DFT results

At the r2SCAN level, Ba2GeSiP4 (space group P2/c) shows a density of 4.07 g/cm³, an energy above competing phases of 27 meV/atom and a cohesive energy of 4.08 eV/atom.
At the r2SCAN level, SrNiAg (space group P21/m) shows a density of 5.73 g/cm³, an energy above competing phases of 28 meV/atom, a cohesive energy of 3.27 eV/atom and a states at Fermi level of 0.72 per eV per atom.
At the r2SCAN+U level, TlCoF5 (space group C2/c) shows a density of 5.90 g/cm³ and an energy above competing phases of 35 meV/atom.
According to r2SCAN, GaTi2SiN5 (space group C2/m) has a density of 4.56 g/cm³, an energy above competing phases of 135 meV/atom and a cohesive energy of 5.76 eV/atom.
According to r2SCAN+rVV10, Ti2RuO7 (space group P21/c) has a density of 4.81 g/cm³, an energy above competing phases of 95 meV/atom and a cohesive energy of 5.96 eV/atom.
At the r2SCAN+rVV10 level, CoSi2Bi (space group P4/nmm) shows a density of 7.54 g/cm³, an energy above competing phases of 364 meV/atom, a cohesive energy of 4.24 eV/atom and a states at Fermi level of 0.54 per eV per atom.
At the r2SCAN+rVV10 level, LiAlV2S6 (space group C2) shows a density of 2.68 g/cm³, an energy above competing phases of 390 meV/atom and a cohesive energy of 4.21 eV/atom.
According to r2SCAN, Sr3RhO5 (space group Pnma) has a density of 5.42 g/cm³, an energy above competing phases of 137 meV/atom and a cohesive energy of 5.04 eV/atom.